Computed values

Calculations on the (100) PuMn₂Si₂ surface [I4/mmm] (thickness t = 7.6 Å) with DFT-PBEsol yield a ⟨d_NN⟩ of 2.441 Å, a film thickness (nucleus to nucleus) of 5.760 Å and a shortest interatomic contact of 2.296 Å. With DFT-HSE06, we obtain for the (010) surface of Cd2ZnSeTe2 [Cm] (8.8 Å film) a ⟨d_NN⟩ of 2.571 Å, a film thickness (nucleus to nucleus) of 7.280 Å and a shortest interatomic contact of 2.397 Å. With DFT-HSE06, we obtain for the (010) K₂CuNbSe₄ surface [Fddd] (thickness t = 13.4 Å) a ⟨d_NN⟩ of 2.641 Å, a film thickness (nucleus to nucleus) of 12.52 Å and a shortest interatomic contact of 2.385 Å. With DFT-r2SCAN, we obtain for the (110) ZrTi₂Ru₃ surface [P4/mmm] (thickness t = 8.8 Å) a ⟨d_NN⟩ of 2.597 Å, a film thickness (nucleus to nucleus) of 7.085 Å and a shortest interatomic contact of 2.517 Å. With DFT-r2SCAN, we obtain for the (110) Ca₃AgIn₂ surface [P4/mmm] (thickness t = 13.1 Å) a ⟨d_NN⟩ of 3.187 Å, a film thickness (nucleus to nucleus) of 11.09 Å and a shortest interatomic contact of 3.012 Å. With DFT-r2SCAN, we obtain for the (100) SrCd₂Ge₂ surface [I4/mmm] (thickness t = 8.9 Å) a ⟨d_NN⟩ of 2.779 Å, a film thickness (nucleus to nucleus) of 7.137 Å and a shortest interatomic contact of 2.524 Å. Calculations on the (001) ScNi₈P₂ surface [C2/m] (thickness t = 20.2 Å) with DFT-r2SCAN yield a ⟨d_NN⟩ of 2.207 Å, a film thickness (nucleus to nucleus) of 18.42 Å and a shortest interatomic contact of 2.118 Å. Calculations on the (112̄0) Sc₄Ag₂CuAl surface [R3̄m] (thickness t = 11.8 Å) with DFT-r2SCAN yield a ⟨d_NN⟩ of 2.797 Å, a film thickness (nucleus to nucleus) of 9.796 Å and a shortest interatomic contact of 2.668 Å. Calculations on a (110) thin film of Co₃Pt₂Al (~8 Å slab cut parallel to {110} of the tetragonal parent structure, with Ti occupying the outermost Al sites) with DFT-PBEsol yield a ⟨d_NN⟩ of 2.443 Å, a thickness d from the bottommost to the topmost atom of 6.285 Å and a minimum distance d_min from a substitution site to any atom in the rest of the slab of 2.446 Å. With DFT-PBEsol, we obtain for the (11-20) surface of Ni7Cu2 [P-31m] (4.3 Å film) a ⟨d_NN⟩ of 2.357 Å, a film thickness (nucleus to nucleus) of 3.180 Å and a shortest interatomic contact of 2.336 Å. With DFT-r2SCAN, we obtain for the (110) MnP-type PdGe surface [Pnma] (thickness t = 7.6 Å) a ⟨d_NN⟩ of 2.451 Å, a film thickness (nucleus to nucleus) of 6.687 Å and a shortest interatomic contact of 2.398 Å. With DFT-HSE06, we obtain for the (100) Cs₂UO₄ surface [I4/mmm] (thickness t = 4.4 Å) a ⟨d_NN⟩ of 2.288 Å, a film thickness (nucleus to nucleus) of 2.651 Å and a shortest interatomic contact of 1.884 Å. With DFT-r2SCAN, we obtain for the (101) W₃B₂ surface [P4/mbm] (thickness t = 9.7 Å) a ⟨d_NN⟩ of 2.153 Å, a film thickness (nucleus to nucleus) of 8.895 Å and a shortest interatomic contact of 1.834 Å. Calculations on the (100) PbSnO₃ surface [C2/m] (thickness t = 12.6 Å) with DFT-r2SCAN yield a ⟨d_NN⟩ of 2.107 Å, a film thickness (nucleus to nucleus) of 10.85 Å and a shortest interatomic contact of 2.000 Å. Calculations on the (100) V₂RhGa surface [I4/mmm] (thickness t = 4.1 Å) with DFT-r2SCAN yield a ⟨d_NN⟩ of 2.456 Å, a film thickness (nucleus to nucleus) of 2.779 Å and a shortest interatomic contact of 2.350 Å. Calculations on the (11-20) surface of CdBiSb [P3m1] (6.4 Å film) with DFT-PBEsol yield a ⟨d_NN⟩ of 2.883 Å, a film thickness (nucleus to nucleus) of 4.769 Å and a shortest interatomic contact of 2.819 Å.